First-principles data

With PBEsol, we obtain for Al₂C₂HfW₃ (#156) (remark: without LO-TO splitting) a highest Γ-point phonon frequency of 694 cm^-1.

Calculations on AlBN₂ (#160) (uniaxial [0001] strain of +0.5%) with PBEsol (remark: without LO-TO splitting) yield a highest Γ-point phonon frequency of 1012 cm^-1.

With r2SCAN, we obtain for CN₂Ti₂V (#139) (remark: without LO-TO splitting) a highest Γ-point phonon frequency of 692 cm^-1.

Calculations on B2 GaIr with PET-OMAD-S (machine-learned potential) (remark: without LO-TO splitting) yield a highest Γ-point phonon frequency of 179 cm^-1.